DFT results

- Cd₂Be₂Se₃Te in Pmm2: PBE+D3(BJ) (remark: doubtful) hole effective mass (harmonic mean over directions) 0.518 m_e
- Zn₂Hg₅CdS₄Se₄ in Amm2: PBEsol energy of mixing ΔE_mix (reference states: Cd₃ZnS₂Se₂ and Hg₃ZnS₂Se₂, both in space group Pmm2) 0.934 meV/atom
- GaIn₅As₆ in Cm: PBE (remark: doubtful) Debye temperature (elastic) 226.6 K
- AlB2-type ScB2 in P6/mmm, (11-20) surface, 7.8 Å film: LDA density of states N(E) averaged over approximately EF ± 0.2 eV 0.363 states/eV per atom
- silica in Pna2₁: PBEsol lattice parameter a 5.092 Å, unit-cell parameter b 7.042 Å, unit-cell parameter c 5.040 Å, density ρ 2.208 g/cm³, average distance from each atom to its closest neighbor 1.619 Å, shortest interatomic distance d_min 1.618 Å; vs experiment: SiO2 (phase not stated): density = 2.65 g/cm³ (crystalline)
- Ni₄PtFe₅ in P2/m: PBE E_form -0.08 eV per atom
- NiCoFe₂ in P4/mmm: PBE (remark: doubtful) Fermi-surface average of vF 2.398 10⁵ m/s
- L10 PtNi in P4/mmm, (110) surface, 11.5 Å thick layer: PBE density of states N(E) averaged over approximately EF ± 0.2 eV 1.495 states/eV per atom, electron spin polarization in an energy window around EF -57.07 %, highest spin moment of any atom 0.847 μ_B